First-principles data

Ir₈Ru₈Sc₆Si₇ (Fm3̄m); DFT-r2SCAN; G-modulus: 95 GPa; Young's modulus: 246 GPa
Rh₄Co₅Zr (P4/m); DFT-r2SCAN; G-modulus: 82 GPa; Young's modulus: 217 GPa
VCoB4 (P6/mmm); DFT-r2SCAN; G-modulus: 170 GPa; Young's modulus: 426 GPa
AgAsS (Pnma); r2SCAN+rVV10; G-modulus: 10 GPa; Young's modulus: 28 GPa
Co12Pt4N3 (I4/mmm); DFT-r2SCAN; G-modulus: 107 GPa; Young's modulus: 280 GPa
Cu₂P₂O₇ (P1̄); r2SCAN+rVV10; G-modulus: 34 GPa; Young's modulus: 88.3 GPa
TiV2Al (F-43m); DFT-r2SCAN; G-modulus: 49.9 GPa; Young's modulus: 132 GPa
murdochite (Cu₆PbO₈); r2SCAN+U+rVV10; G-modulus: 43 GPa; Young's modulus: 116 GPa
Mn₄NbZr (F4̄3m); DFT-PBEsol; G-modulus: 58 GPa; Young's modulus: 160 GPa
cubic Ca₂Si; r2SCAN+rVV10; G-modulus: 28 GPa; Young's modulus: 67 GPa
GeS2 (P6222); r2SCAN+rVV10; G-modulus: 6 GPa; Young's modulus: 16 GPa; vs measured: GeS2 (amorphous): shear modulus = 6.06 GPa (glass, listed for glass transition range), Young's modulus = 20 GPa
Cr3SiP2 (Pnma); DFT-r2SCAN; G-modulus: 82 GPa; Young's modulus: 193 GPa
GaZnCo₄MoTa (P4/mmm); DFT-r2SCAN; G-modulus: 103 GPa; Young's modulus: 266 GPa
SnMgAg₂S₄ (P4̄2m); DFT-r2SCAN; G-modulus: 15 GPa; Young's modulus: 42 GPa
Ir₂FeMn₃ (Amm2); DFT-r2SCAN; G-modulus: 100 GPa; Young's modulus: 249 GPa
MoAsO₄ (P2₁/c); r2SCAN+U; G-modulus: 27 GPa; Young's modulus: 71 GPa
Ga₅CrTa₁₂C₆ (P6̄2m); DFT-PBEsol; G-modulus: 124 GPa; Young's modulus: 311 GPa
Cr₆GaCu₇O₁₄ (R3̄); r2SCAN+U; G-modulus: 59 GPa; Young's modulus: 158 GPa
Al₃MnTi₄ (P4/mmm); DFT-r2SCAN; G-modulus: 58 GPa; Young's modulus: 148 GPa
Cu₂AgAsS₄ (I4̄); r2SCAN+rVV10; G-modulus: 25 GPa; Young's modulus: 67 GPa
Li2RuNbO6 (Pc); DFT-r2SCAN; G-modulus: 88 GPa; Young's modulus: 216 GPa
NaY3FeOs3O14 (R-3m); r2SCAN+U; G-modulus: 97 GPa; Young's modulus: 247 GPa
Cr₁₆CoBeCd₆S₃₂ (P3m1); DFT-r2SCAN; G-modulus: 37 GPa; Young's modulus: 98 GPa
Cr5Te6 (P-31m); DFT-r2SCAN; G-modulus: 27 GPa; Young's modulus: 70 GPa
Ti2SiO6 (P42/mnm); r2SCAN+U; G-modulus: 141 GPa; Young's modulus: 358 GPa
CdBr2 (Pnnm); r2SCAN+rVV10; G-modulus: 13 GPa; Young's modulus: 34 GPa
Mn2Co3Ga (P63/mmc); DFT-r2SCAN; G-modulus: 68 GPa; Young's modulus: 176 GPa
ordered Mg₀.₅Hg₀.₅O (R3̄m); DFT-r2SCAN; G-modulus: 29.4 GPa; Young's modulus: 80.9 GPa
HfMoMn4 (F-43m); DFT-PBEsol; G-modulus: 87 GPa; Young's modulus: 235 GPa
Mn2N (I41/amd); DFT-r2SCAN; G-modulus: 75 GPa; Young's modulus: 178 GPa
SnIn₂Au (P3̄m1); DFT-PBEsol; G-modulus: 19 GPa; Young's modulus: 52 GPa
MnGeTe2 (Pmn21); r2SCAN+rVV10; G-modulus: 13 GPa; Young's modulus: 33 GPa